Computed values

crystal	space group	system	theory	remark	result
α-cristobalite SiO2(101) with 4.9 single silanols per nm²	-	O atom (in C3H9O4Si; bonded to O and C) of the adsorbed product of the step O-SiHMe(OEt)* + O3 → O-SiH(OEt)(OOOMe)* (earlier: SiHMe(OEt)2 binds at O-H and loses OEt as EtOH), coverage 0.61 per nm²	r2SCAN ΔSCF on r2SCAN+rVV10 geometries	its lab check passed, but had no case like this; the product may have lower forms; less sure, as electrons probably drifted into a level that the hole pulls down	binding energy E_b of the oxygen 1s level with respect to the vacuum level of the surface without adsorbates (calibrated to one measured line) 539.64 eV; XPS chemical shift of O 1s from the substrate component 1.67 eV; final-state contribution to the O 1s core-level shift relative to the substrate peak -0.17 eV
the aqueous oxidation of the Si-Si bond of Si(OH)3-Si(SiH3)2GeH3 (a cluster model of SiGe) by H2O2	-	3 further explicit waters, etchant at 1 mol/L, multistep oxidation	ωB97M-V/C-PCM//B3LYP-D4	this method missed its lab check	Gibbs free energy barrier at 25 °C (largest rise from the reactants or any preceding minimum) 106.4 kJ/mol; decadic logarithm of the Eyring–Polanyi rate per bond in s⁻¹ at 25 °C with etchant at 1 mol dm⁻³ -5.9
interstitial Mo in amorphous Ge2As3Se5	-	E_F at midgap	r2SCAN	not checked against measurements; a learned potential made the glass; no lower charge was tried; the guest binds to a flaw of the glass in some cells	thermodynamically stable charge state 0.00 e
hydroxylated h-La2O3(0001) with 10.0 OH nm⁻²	-	C atom (bonded to H, O and 2 C) of intact adsorbed iPrOH, at a coverage of 0.83/nm²	HSE06 ΔSCF on r2SCAN+rVV10 geometries	not checked against measurements; one of several forms of this termination; the surface is metastable, as it has a lower form; a little less sure, as it converged slowly	C 1s core-level shift (CLS) vs. C bonded to H, O and 2 C in gas-phase iPrOH -1.41 eV
diamond-cubic germanium	Fd-3m, no. 227	substitutional Au atom, at the measured lattice, charge -2, spin 1/2, about Cs symmetry, nucleus: Ge with 4 Ge at 2.45 to 2.46 Å, 7.94 Å from the atom with the most spin, mean of 2 alike	HSE06	sensitive to the k-mesh; the isotropic part lacks core polarization	smallest-magnitude principal value of the ⁷³Ge hyperfine tensor -7.43 MHz; germanium-73 hyperfine tensor eigenvalue with the middle absolute value -7.64 MHz; largest-magnitude principal value of the ⁷³Ge hyperfine tensor -11.7 MHz
nitrogen incorporated at one Sc lattice site 2.6 Å beneath the ScSi(010) surface (Sc-terminated)	-	lattice constants c < a < b, N shifts off the site in the relaxed structure	r2SCAN+rVV10 on rescaled rev-vdW-DF2 geometries	the same calculation in rev-vdW-DF2 missed its lab check on pure metals	formation energy of substitutional N at the Sc site relative to NH3(g) − 3/2 H2(g) and Sc(s) 3.54 eV
the reaction Zn(C2H5)2F* → Zn(C2H5)2* + F* on W(110)	-	-	harmonic transition-state theory on optB88-vdW//rev-vdW-DF2	the same calculation in rev-vdW-DF2 missed its lab check on barriers; an adsorbate has partly split; further bonds break past the saddle	log10 of the forward rate constant in s⁻¹ at 200 °C 12.7; log10 of the forward rate constant in s⁻¹ at 300 °C 12.8; log10 of the forward rate constant in s⁻¹ at 400 °C 12.8
amorphous In-Ga-Zn oxide (In:Ga:Zn = 1:2:1)	-	In atom (bonded to 5 O; 3.00 Å from the defect) at interstitial H (charge +1; as a hydroxyl; nearest metals Ga at 2.3 Å, Ga at 2.6 Å, In at 2.7 Å, Ga at 2.8 Å and In at 3.0 Å)	r2SCAN	such values missed their lab check, which had only other elements; a learned potential made the glass	¹¹⁵In quadrupole coupling C_Q (eQV_zz/h) 371 MHz; η_Q 0.43
rock salt Al0.75Sc0.25N with Si on 8.33% of the cation sites and C on 8.33% of the anion sites	-	stress-free, one quasi-random Al32Sc12Si4C4N44 cell	r2SCAN+rVV10	this method missed its lab check	energy difference from the wurtzite phase, E − E_wurtzite 259.7 meV per formula unit
amorphous Ga2O3	-	reaction Ga-O + H2 → Ga-H + H-O of one molecule with one Ga-O bond, at one 1.87 Å bond picked as typical, with the attacked Ga bonded to 4 O, and the leaving O to 3 Ga at angles of 111° and 121° to the bond	r2SCAN+rVV10	not checked against measurements; a learned potential made the glass; other bonds change too; the search is unsure in glasses with a metal	initial-state energy (molecule next to the bond) referenced to the free gas and the bare glass 1.00 eV
the reaction acac* + N2H4* → Hacac* + NH2NH* on Ir(100)	-	Hacac: acetylacetone (enol), acac: acetylacetonate	optB88-vdW//rev-vdW-DF2	the same calculation in rev-vdW-DF2 missed its lab check; the barrier may be too low, as DFT didn't follow the whole path	barrier height from the separately adsorbed reactants 0.74 eV
α-In2Se3-type In2S3 bilayer with AcBbA BcCaB stacking and the fourfold-coordinated cations of both layers next to the interface	-	with -4% biaxial strain applied, stacking notation starts at the bottom, capitals mark anions	optB86b-vdW	not checked against measurements; a layer's own planes slip at some shifts, so it may keep its form only by symmetry	absolute VBM position (referenced to the vacuum above) -6.888 eV; CB edge position vs. top vacuum level -5.989 eV